[AM05] Sn6Zr (Fm-3m), cell parameters taken from ZrIn6 (remark: doubtful: the k-mesh, or the interpolation on it, may be too coarse): density of electronic states g(E) within roughly 0.2 eV on either side of the Fermi level = 0.661 states/eV per atom